Relaxed structures from a DFT study of these cases:
- an O vacancy with added H near the interface of amorphous HfO2 on amorphous In3GaZn2O8
- an O vacancy near the interface of amorphous HfO2 on amorphous In3GaZn2O8

They can include metastable forms and reference structures, such as a clean host or a free molecule. Learned potentials proposed many of the starting structures, and made any amorphous part.

A periodic cell (Ga10HHf40In30O159Zn20, charge +1), relaxed in r2SCAN:
260
Lattice="11 0 0 0 11 0 0 0 26.6804" pbc="T T T"
O 4.389 5.755 0.333
In 1.734 9.255 0.282
O 5.088 0.001 0.514
Ga 0.839 4.078 0.742
O 3.492 8.274 0.725
O 10.506 5.385 0.897
In 9.631 1.827 0.953
Zn 5.067 1.86 1.11
O 0.429 7.771 1.123
O 7.018 5.3 1.411
Zn 6.913 7.385 1.421
O 7.425 9.673 1.488
O 8.864 7.35 1.572
In 9.618 9.398 1.798
O 0.599 2.603 1.913
O 0.702 10.202 1.912
In 1.883 0.941 2.012
O 1.953 5.062 1.951
In 4.852 9.522 1.976
In 3.654 6.516 2.096
Zn 7.219 0.402 2.342
In 8.894 5.258 2.323
Zn 5.93 4.122 2.443
Ga 0.743 6.449 2.412
O 9.242 0.411 2.484
O 3.58 2.13 2.458
O 6.457 2.279 2.47
O 9.159 3.194 2.734
O 5.386 7.619 2.738
O 3.113 10.395 2.972
Zn 3.029 3.798 3.265
O 2.121 7.331 3.312
O 4.593 5.027 3.44
O 5.751 10.713 3.562
O 10.506 5.923 3.653
In 1.521 9.234 3.739
Zn 4.197 0.836 3.917
Zn 7.768 2.443 3.926
O 10.259 9.087 3.894
In 10.991 3.358 3.971
O 7.888 5.627 4.2
O 0.69 1.254 4.287
In 9.931 0.119 4.531
In 5.743 6.606 4.62
In 9.218 7.37 4.637
O 1.832 3.977 4.731
O 7.977 0.676 4.898
O 7.267 8.106 4.854
In 6.599 9.934 5.338
O 3.494 1.31 5.588
O 6.998 3.091 5.602
O 9.757 3.656 5.603
O 3.825 6.962 5.679
Ga 8.044 4.645 5.811
O 1.8 9.293 5.81
In 2.557 5.328 6.129
In 1.511 1.093 6.271
O 6.283 5.503 6.268
O 4.737 9.717 6.405
O 9.871 7.885 6.53
O 10.587 0.04 6.553
Ga 3.334 8.496 6.567
Zn 5.424 3.565 6.752
In 7.562 1.437 6.874
Zn 0.217 9.183 6.982
Ga 4.247 0.406 7.054
O 7.438 10.374 7.214
O 3.737 4.193 7.348
O 0.962 5.575 7.403
O 5.558 1.591 7.504
O 8.761 5.251 7.45
In 10.582 3.976 7.604
O 2.645 0.239 7.923
O 0.769 2.229 7.932
Ga 9.109 7.001 7.905
O 9.008 2.319 8
Zn 6.293 6.089 8.054
O 2.864 8.089 8.321
In 10.161 0.614 8.619
O 6.253 4.121 8.626
O 7.493 7.52 8.661
O 0.298 9.747 8.904
Zn 1.369 6.687 8.954
In 6.867 9.543 9.024
O 10.349 7.081 9.289
Zn 1.992 1.999 9.4
In 4.262 4.413 9.374
In 8.031 3.558 9.51
In 2.432 9.803 9.527
O 4.972 10.456 9.521
Zn 5.452 1.388 9.575
O 10.059 4.287 9.739
O 5.228 6.39 9.697
O 8.799 10.109 9.767
O 3.868 2.448 9.864
O 7.257 1.704 10.061
O 2.641 5.534 10.123
Ga 10.182 8.825 10.201
O 10.157 1.255 10.61
O 1.528 7.883 10.645
O 2.133 0.458 10.717
In 3.674 7.315 10.704
Ga 9.751 5.869 10.775
In 6.875 6.926 11.021
O 7.915 5.114 11.085
O 6.416 8.929 11.061
O 1.472 2.926 11.224
O 8.978 7.575 11.278
In 8.308 0.586 11.428
Ga 5.054 10.099 11.538
O 3.45 9.177 11.612
Zn 0.55 0.303 11.746
In 10.436 3.045 11.814
In 3.426 1.87 11.906
O 10.755 9.512 11.914
In 1.992 4.78 11.979
O 5.274 0.857 12.065
O 3.974 3.974 12.208
O 10.977 5.586 12.15
O 5.086 6.792 12.435
Zn 8.063 3.659 12.665
In 1.372 8.325 12.715
O 7.992 10.319 13.037
O 7.562 1.877 13.098
In 9.068 8.581 13.114
O 10.823 1.3 13.205
Ga 4.817 5.165 13.227
O 2.27 6.453 13.443
O 2.624 0.977 13.617
O 5.239 9.918 13.636
O 6.622 4.639 13.738
H 7.032 5.544 13.778
O 7.532 7.284 13.825
Zn 5.792 8.102 13.842
O 1.138 3.881 13.897
O 10.702 7.659 14.015
Hf 6.47 0.551 14.111
Hf 0.205 5.71 14.264
Zn 3.443 10.358 14.309
Zn 9.763 0.645 14.694
Hf 1.189 1.989 14.662
O 2.272 8.777 14.673
O 4.278 5.27 15.002
O 5.191 2.028 15.065
O 9.485 5.288 15.22
O 8.104 0.295 15.433
Hf 3.114 7.015 15.377
Zn 8.084 6.667 15.543
O 0.506 10.976 15.483
O 10.389 2.412 15.579
O 4.903 7.986 15.626
Hf 5.734 3.917 15.813
O 1.367 6.032 15.959
O 2.46 2.402 16.215
O 5.877 10.855 16.229
O 7.45 2.796 16.34
O 3.157 10.719 16.295
Hf 9.26 3.711 16.52
O 6.782 5.486 16.467
Hf 1.416 9.772 16.673
Hf 4.357 1.228 16.827
O 7.694 7.978 16.953
Hf 5.817 8.978 17.148
Hf 7.759 0.871 17.296
O 2.598 7.829 17.345
O 4.663 3.457 17.378
O 10.802 8.197 17.377
O 0.167 4.197 17.571
O 9.485 10.712 17.705
Hf 2.029 3.333 17.901
Hf 0.908 6.556 17.902
O 8.736 4.816 18.141
O 9.253 2.156 18.201
O 5.943 1.298 18.338
Hf 9.063 8.807 18.328
Hf 7.071 6.046 18.398
O 5.383 7.431 18.443
O 4.525 9.907 18.527
O 7.231 10.015 18.499
O 1.304 10.688 18.485
O 3.367 1.89 18.667
O 2.285 5.152 18.81
O 0.886 2.177 19.097
Hf 10.501 0.597 19.233
Hf 10.107 3.737 19.44
O 6.033 4.799 19.388
Hf 3.713 8.168 19.438
Hf 5.243 2.997 19.484
O 8.371 7.23 19.5
O 10.754 5.898 19.563
O 1.564 7.685 19.724
O 10.072 9.461 19.98
Hf 5.929 10.728 20.026
Hf 2.52 0.686 20.098
O 6.845 2.423 20.514
O 4.53 1.051 20.73
O 9.841 1.981 20.688
O 8.718 4.538 20.682
Hf 1.588 5.748 20.748
O 3.677 6.593 20.731
O 2.735 9.72 20.742
O 5.11 9.056 20.92
O 0.642 0.199 21.007
O 0.513 3.996 21.064
O 4.3 3.705 21.172
Hf 9.334 6.369 21.159
Hf 0.727 9.089 21.208
O 7.379 10.654 21.353
O 2.306 1.933 21.722
O 0.16 6.988 21.903
Hf 7.535 3.482 21.983
Hf 0.315 2.135 22.11
O 8.062 7.62 22.098
Hf 4.453 5.496 22.284
O 6.459 5.201 22.394
O 2.301 5.628 22.615
Hf 3.931 9.144 22.619
Hf 4.166 2.154 22.671
Hf 8.234 9.536 22.663
O 1.992 8.576 22.833
O 10.255 9.405 22.786
O 4.222 0.041 23.118
O 8.912 5.371 23.061
O 6.222 2.362 23.235
O 8.95 2.611 23.254
O 4.841 7.384 23.297
O 0.617 0.674 23.728
O 4.074 4.042 23.663
O 0.469 3.254 23.825
Hf 7.299 6.596 23.815
Hf 1.378 6.893 23.875
O 8.646 10.929 24.23
O 7.305 8.658 24.265
Hf 9.756 4.213 24.546
O 3.222 1.825 24.562
Hf 7.555 1.701 24.662
Hf 10.524 10.25 24.702
O 6.154 0.197 24.918
O 10.96 5.911 24.918
O 3.769 9.205 24.86
O 5.785 5.795 24.992
O 2.827 6.32 25.091
O 0.604 8.509 25.247
Hf 4.147 0.124 25.276
Hf 1.196 1.888 25.282
O 8.055 3.517 25.454
O 8.438 6.256 25.481
Hf 3.872 4.323 25.629
Hf 4.525 7.39 25.6
Hf 7.297 9.909 26.092
O 10.868 0.556 26.207
O 10.609 3.113 26.197
O 9.303 9.158 26.219
O 2.182 3.503 26.291
Zn 6.768 4.665 26.3
O 5.291 3.146 26.383
Hf 10.046 7.117 26.367
O 2.407 0.311 26.527
O 7.964 0.964 26.61
O 6.074 8.294 26.556

A periodic cell (Ga10HHf40In30O159Zn20, charge +1), relaxed in r2SCAN:
260
Lattice="11 0 0 0 11 0 0 0 26.6804" pbc="T T T"
O 4.387 5.726 0.34
In 1.742 9.234 0.283
O 5.088 10.984 0.522
Ga 0.845 4.062 0.742
O 3.497 8.249 0.738
O 10.517 5.373 0.909
In 9.634 1.812 0.953
Zn 5.085 1.853 1.088
O 0.436 7.755 1.13
O 7.007 5.284 1.426
Zn 6.919 7.375 1.43
O 7.438 9.651 1.491
O 8.871 7.336 1.581
In 9.63 9.389 1.806
O 0.596 2.587 1.912
O 0.715 10.181 1.922
In 1.885 0.923 2.003
O 1.953 5.035 1.974
In 4.859 9.5 1.98
In 3.664 6.491 2.105
Zn 7.227 0.389 2.324
In 8.891 5.255 2.323
O 3.577 2.127 2.413
Ga 0.748 6.434 2.416
O 9.246 0.402 2.502
O 6.431 2.258 2.502
Zn 5.932 4.111 2.481
O 9.145 3.187 2.725
O 5.393 7.599 2.759
O 3.126 10.385 2.98
Zn 3.025 3.769 3.27
O 2.131 7.303 3.329
O 4.583 5.011 3.477
O 5.778 10.69 3.566
O 10.516 5.899 3.665
Zn 4.247 0.854 3.85
In 1.548 9.214 3.76
Zn 7.778 2.414 3.935
In 10.974 3.366 3.949
O 10.281 9.082 3.901
O 7.888 5.641 4.197
O 0.681 1.262 4.279
In 9.948 0.105 4.559
In 5.761 6.609 4.645
In 9.247 7.367 4.66
O 1.834 3.895 4.764
O 7.999 0.668 4.94
O 7.292 8.103 4.888
In 6.622 9.932 5.356
O 3.516 1.384 5.494
O 7.001 3.093 5.598
O 9.745 3.64 5.591
O 3.85 6.949 5.743
Ga 8.039 4.652 5.798
O 1.819 9.205 5.835
In 2.58 5.301 6.097
In 1.527 1.278 6.235
O 6.288 5.502 6.296
O 4.73 9.721 6.402
O 9.917 7.971 6.527
O 10.647 0.092 6.583
Ga 3.35 8.48 6.617
Zn 5.431 3.595 6.751
Ga 4.253 0.454 6.927
In 7.561 1.459 6.905
Zn 0.274 9.246 7.027
O 0.961 5.587 7.334
O 7.396 10.401 7.252
O 3.737 4.199 7.369
O 8.796 5.337 7.381
O 5.54 1.614 7.483
In 10.541 4.019 7.589
O 2.655 0.315 7.795
O 0.782 2.318 7.942
Ga 9.143 7.076 7.885
O 9.017 2.343 8.014
Zn 6.402 6.076 8.11
O 2.869 8.124 8.439
In 10.201 0.65 8.63
O 6.292 4.109 8.626
O 7.527 7.572 8.612
Zn 1.391 6.686 8.848
O 0.397 9.777 8.975
In 6.863 9.539 9.052
O 10.395 7.118 9.275
In 4.301 4.459 9.385
In 2.596 10.021 9.436
Zn 5.396 1.403 9.536
Zn 1.934 2.196 9.463
O 4.879 10.477 9.528
In 8.024 3.52 9.576
O 10.01 4.333 9.717
O 5.311 6.358 9.768
O 8.826 10.125 9.762
O 3.854 2.513 9.874
O 7.223 1.645 9.999
O 2.641 5.604 10.109
Ga 10.208 8.861 10.219
O 10.145 1.334 10.608
O 2.136 0.579 10.693
In 3.733 7.342 10.66
Ga 9.686 5.887 10.753
O 1.333 7.671 10.906
O 6.255 8.882 10.998
O 7.901 5.128 11.135
H 0.839 6.879 11.207
O 1.433 3.016 11.255
In 6.873 6.934 11.275
O 8.993 7.622 11.271
In 8.311 0.624 11.414
O 3.307 9.187 11.494
Ga 4.974 10.115 11.557
Zn 0.56 0.388 11.725
In 3.443 1.937 11.924
In 10.39 3.108 11.899
O 10.78 9.591 11.938
O 5.259 0.875 12.043
In 2.033 4.833 12.031
O 10.988 5.665 12.099
O 3.97 4.028 12.216
O 5.002 6.812 12.49
Zn 7.968 3.74 12.793
In 1.393 8.503 12.879
O 7.873 10.293 12.932
O 7.602 1.86 13.079
In 9.084 8.663 13.12
O 10.806 1.333 13.209
Ga 4.918 5.143 13.276
O 2.207 6.517 13.49
O 2.591 1.003 13.595
O 5.144 9.938 13.593
O 7.489 7.415 13.695
O 6.51 4.441 13.843
O 1.087 3.926 13.895
Zn 5.726 8.139 13.87
O 10.686 7.729 14.041
Hf 6.473 0.547 14.079
Hf 0.178 5.77 14.268
Zn 3.438 10.453 14.401
Zn 9.783 0.66 14.723
Hf 1.179 2.03 14.67
O 2.303 8.819 14.752
O 4.228 5.262 15.032
O 5.168 1.959 15.053
O 9.453 5.284 15.187
Zn 7.877 6.543 15.331
O 8.113 0.242 15.387
Hf 3.115 6.972 15.402
O 0.526 10.977 15.468
O 10.387 2.407 15.596
O 4.896 7.978 15.638
Hf 5.764 3.874 15.735
O 1.326 6.043 15.962
O 2.447 2.414 16.208
O 5.896 10.822 16.223
O 7.466 2.745 16.312
O 3.144 10.741 16.35
Hf 9.246 3.723 16.513
O 6.78 5.434 16.48
Hf 1.401 9.765 16.688
Hf 4.391 1.221 16.851
O 7.687 7.921 16.914
Hf 5.842 8.947 17.153
Hf 7.773 0.836 17.267
O 4.679 3.395 17.364
O 2.607 7.8 17.369
O 10.823 8.194 17.373
O 0.161 4.18 17.571
O 9.5 10.682 17.673
Hf 2.03 3.312 17.91
Hf 0.902 6.541 17.916
O 9.245 2.121 18.202
O 8.729 4.776 18.154
O 5.97 1.268 18.344
Hf 9.056 8.771 18.292
Hf 7.071 6.029 18.385
O 5.388 7.407 18.446
O 4.542 9.884 18.534
O 7.25 9.986 18.493
O 1.299 10.671 18.499
O 3.363 1.868 18.678
O 2.281 5.134 18.813
O 0.876 2.154 19.097
Hf 10.488 0.567 19.233
Hf 10.103 3.704 19.437
O 6.031 4.788 19.39
Hf 3.712 8.148 19.431
Hf 5.248 2.985 19.467
O 8.378 7.209 19.485
O 10.749 5.876 19.566
O 1.556 7.664 19.732
O 10.068 9.438 19.958
Hf 5.935 10.709 20.025
Hf 2.517 0.663 20.103
O 6.842 2.407 20.516
O 4.533 1.024 20.732
O 9.835 1.956 20.692
O 8.726 4.515 20.694
O 3.673 6.575 20.728
O 2.733 9.696 20.74
Hf 1.584 5.726 20.752
O 5.113 9.038 20.927
O 0.635 0.177 21.011
O 0.515 3.971 21.063
O 4.298 3.683 21.164
Hf 9.329 6.351 21.154
Hf 0.718 9.069 21.202
O 7.385 10.637 21.355
O 2.305 1.909 21.726
O 0.154 6.965 21.907
Hf 7.533 3.459 21.983
Hf 0.312 2.113 22.107
O 8.056 7.603 22.097
Hf 4.455 5.474 22.272
O 6.46 5.18 22.398
O 2.302 5.61 22.616
Hf 3.929 9.121 22.616
Hf 4.168 2.132 22.665
Hf 8.229 9.518 22.667
O 1.988 8.557 22.832
O 10.248 9.389 22.788
O 4.22 0.018 23.123
O 8.913 5.36 23.069
O 6.221 2.34 23.24
O 8.946 2.593 23.262
O 4.838 7.361 23.3
O 0.617 0.655 23.732
O 4.075 4.024 23.656
O 0.469 3.234 23.824
Hf 7.301 6.575 23.817
Hf 1.38 6.875 23.875
O 8.642 10.91 24.244
O 7.304 8.636 24.273
Hf 9.758 4.196 24.546
O 3.224 1.809 24.563
Hf 7.55 1.688 24.671
Hf 10.524 10.233 24.703
O 6.154 0.177 24.927
O 10.962 5.894 24.923
O 3.768 9.183 24.867
O 5.789 5.777 25
O 2.828 6.301 25.096
Hf 4.147 0.104 25.275
Hf 1.197 1.874 25.28
O 0.605 8.491 25.252
O 8.062 3.5 25.466
O 8.439 6.242 25.492
Hf 3.88 4.3 25.622
Hf 4.526 7.368 25.602
Hf 7.301 9.886 26.093
O 10.866 0.543 26.21
O 10.615 3.102 26.2
O 9.309 9.14 26.226
O 2.189 3.487 26.293
Zn 6.775 4.653 26.31
O 5.31 3.122 26.355
Hf 10.051 7.102 26.369
O 2.406 0.289 26.524
O 7.955 0.949 26.629
O 6.071 8.278 26.569

A periodic cell (Ga10Hf40In30O159Zn20, charge +2), relaxed in HSE06:
259
Lattice="11 0 0 0 11 0 0 0 26.6804" pbc="T T T"
O 4.379 5.77 0.338
In 1.727 9.226 0.267
O 5.063 10.987 0.525
Ga 0.84 4.053 0.736
O 3.485 8.274 0.734
In 9.646 1.795 0.926
O 10.512 5.367 0.9
Zn 5.063 1.84 1.097
O 0.423 7.758 1.12
O 7.037 5.29 1.422
Zn 6.916 7.38 1.427
O 7.434 9.654 1.483
O 8.871 7.339 1.601
In 9.631 9.381 1.777
In 1.907 0.915 1.94
O 0.62 2.574 1.911
O 1.958 5.056 1.935
O 0.716 10.184 1.907
In 4.848 9.505 1.972
In 3.659 6.519 2.098
Zn 7.216 0.373 2.342
In 8.906 5.233 2.322
Zn 5.902 4.11 2.388
Ga 0.745 6.432 2.397
O 9.255 0.39 2.45
O 3.569 2.118 2.455
O 6.441 2.258 2.475
O 9.192 3.18 2.748
O 5.378 7.612 2.763
O 3.111 10.386 2.962
Zn 3.017 3.803 3.234
O 2.117 7.321 3.31
O 4.6 5.025 3.443
O 10.51 5.907 3.636
O 5.743 10.673 3.588
In 1.539 9.22 3.721
Zn 4.193 0.829 3.881
Zn 7.763 2.445 3.893
O 10.28 9.085 3.892
In 0.01 3.326 3.974
O 7.924 5.599 4.228
O 0.682 1.25 4.313
In 9.941 0.116 4.474
In 5.762 6.57 4.63
In 9.229 7.358 4.585
O 1.837 3.997 4.721
O 7.989 0.648 4.84
O 7.282 8.071 4.844
In 6.607 9.883 5.334
O 3.477 1.263 5.577
O 7.024 3.073 5.596
O 9.791 3.619 5.634
O 3.824 6.955 5.745
Ga 8.069 4.612 5.82
O 1.841 9.363 5.819
In 2.584 5.294 6.131
In 1.52 0.949 6.25
O 6.315 5.486 6.294
O 10.56 0.019 6.522
O 10.013 7.72 6.462
O 4.772 9.69 6.494
Ga 3.337 8.5 6.615
In 7.622 1.398 6.784
Zn 5.434 3.586 6.771
Zn 0.172 9.168 6.908
Ga 4.291 0.418 6.999
O 7.484 10.346 7.171
O 3.727 4.197 7.419
O 1.022 5.51 7.447
O 5.629 1.544 7.468
O 8.803 5.139 7.516
In 10.668 3.915 7.566
O 0.778 2.147 7.891
Ga 9.249 6.914 7.876
O 2.771 0.26 8.005
O 8.915 2.22 8.106
Zn 6.343 6.062 8.102
O 7.62 7.489 8.434
O 2.881 8.129 8.405
In 10.213 0.612 8.621
O 6.212 3.971 8.592
O 0.302 9.763 8.818
Zn 1.441 6.704 8.952
In 7.163 9.416 8.999
Zn 2.163 1.985 9.249
O 10.445 7.041 9.297
In 8.098 3.812 9.367
Zn 5.758 1.803 9.457
In 4.198 4.471 9.462
In 2.281 9.863 9.592
O 10.155 4.272 9.725
O 5.394 6.17 9.784
O 8.968 10.099 9.813
O 3.986 2.447 9.861
O 6.28 0.015 10.053
O 2.715 5.893 10.251
Ga 10.378 8.848 10.337
In 4.074 7.538 10.549
O 10.04 1.352 10.593
O 1.967 0.597 10.693
O 7.243 2.446 10.657
O 6.139 8.582 10.736
Ga 9.791 5.972 10.778
O 1.203 8.275 10.843
O 1.675 3.173 11.005
O 8.072 5.247 10.959
O 3.73 9.482 11.086
In 8.156 0.617 11.245
O 9.113 7.694 11.333
In 6.971 6.859 11.448
In 10.678 3.143 11.46
Ga 5.416 10.227 11.573
Zn 0.486 0.441 11.871
In 3.374 1.926 11.867
In 2.063 4.939 12.038
O 3.986 4.055 12.133
O 10.823 5.254 12.167
O 10.595 9.788 12.229
O 5.292 1.115 12.327
Zn 6.592 2.974 12.373
O 4.997 6.827 12.504
O 7.479 10.203 12.67
In 1.136 8.404 12.909
O 10.771 1.782 13.067
O 7.789 1.706 13.226
In 8.965 8.783 13.157
Ga 4.777 5.19 13.304
O 2.448 0.991 13.489
O 2.113 6.54 13.472
O 5.06 9.936 13.547
O 6.306 4.273 13.715
O 7.435 7.44 13.68
O 1.254 3.955 13.919
Zn 5.638 8.136 13.882
O 10.512 7.562 13.96
Hf 6.398 0.467 14.169
Hf 0.153 5.636 14.316
Zn 3.316 10.46 14.313
Zn 9.339 1.339 14.359
Hf 1.135 2.014 14.705
O 2.168 8.826 14.713
O 5.118 1.921 15.079
O 4.189 5.316 15.063
O 9.428 5.283 15.243
O 8.161 0.134 15.316
Zn 7.928 6.571 15.324
O 0.538 0.114 15.434
Hf 3.035 7.022 15.424
O 10.325 2.557 15.524
O 4.83 8.005 15.631
Hf 5.726 3.842 15.709
O 1.292 6.038 15.98
O 2.421 2.424 16.217
O 7.431 2.659 16.243
O 5.904 10.794 16.192
O 3.131 10.727 16.289
O 6.858 5.334 16.422
Hf 9.13 3.745 16.56
Hf 1.326 9.853 16.628
Hf 4.357 1.203 16.869
O 7.651 7.874 16.907
Hf 7.786 0.766 17.205
Hf 5.807 8.923 17.159
O 4.696 3.362 17.344
O 10.788 8.196 17.349
O 2.58 7.793 17.359
O 0.11 4.162 17.583
O 9.492 10.65 17.674
Hf 1.975 3.317 17.913
Hf 0.877 6.563 17.924
O 9.22 2.098 18.165
O 8.689 4.762 18.212
O 5.969 1.236 18.326
Hf 9.038 8.748 18.295
Hf 7.04 6.018 18.354
O 5.354 7.386 18.421
O 4.525 9.875 18.506
O 7.23 9.956 18.453
O 1.275 10.699 18.468
O 3.344 1.882 18.673
O 2.244 5.131 18.806
O 0.853 2.148 19.105
Hf 10.468 0.556 19.224
Hf 10.086 3.687 19.448
O 6.003 4.778 19.353
Hf 3.684 8.14 19.435
Hf 5.242 2.968 19.458
O 8.336 7.185 19.474
O 10.728 5.878 19.569
O 1.541 7.658 19.725
O 10.055 9.415 19.947
Hf 5.917 10.703 20.001
Hf 2.494 0.664 20.091
O 6.824 2.406 20.514
O 4.515 1.01 20.711
O 9.824 1.942 20.678
O 8.728 4.497 20.723
Hf 1.561 5.721 20.75
O 3.647 6.566 20.722
O 2.706 9.692 20.721
O 5.078 9.031 20.897
O 0.618 0.168 20.992
O 0.501 3.962 21.054
Hf 9.309 6.341 21.149
O 4.307 3.672 21.168
Hf 0.701 9.062 21.2
O 7.368 10.606 21.321
O 2.293 1.898 21.717
O 0.14 6.959 21.901
Hf 7.5 3.462 21.984
Hf 0.301 2.105 22.094
O 8.047 7.6 22.093
Hf 4.434 5.467 22.274
O 6.443 5.19 22.395
O 2.287 5.604 22.611
Hf 3.916 9.117 22.604
Hf 4.16 2.125 22.659
Hf 8.216 9.513 22.654
O 1.977 8.549 22.817
O 10.235 9.384 22.777
O 4.225 0.01 23.114
O 8.895 5.367 23.074
O 6.21 2.332 23.244
O 8.923 2.6 23.253
O 4.823 7.364 23.285
O 0.601 0.654 23.714
O 4.068 4.016 23.662
O 0.444 3.224 23.814
Hf 7.289 6.577 23.809
Hf 1.371 6.872 23.867
O 8.635 10.9 24.225
O 7.301 8.636 24.264
Hf 9.741 4.195 24.538
O 3.214 1.788 24.552
Hf 7.555 1.68 24.658
Hf 10.518 10.23 24.688
O 3.754 9.182 24.849
O 6.149 0.179 24.937
O 10.951 5.896 24.916
O 5.773 5.789 24.994
O 2.827 6.305 25.085
O 0.6 8.492 25.243
Hf 4.142 0.094 25.263
Hf 1.191 1.878 25.255
O 8.05 3.492 25.455
O 8.429 6.236 25.491
Hf 3.863 4.336 25.625
Hf 4.52 7.384 25.598
Hf 7.305 9.886 26.085
O 10.871 0.542 26.187
O 10.608 3.098 26.199
O 9.309 9.135 26.221
O 2.177 3.488 26.273
Zn 6.781 4.67 26.294
O 5.269 3.188 26.437
Hf 10.04 7.089 26.366
O 2.399 0.277 26.517
O 7.974 0.943 26.602
O 6.066 8.289 26.563
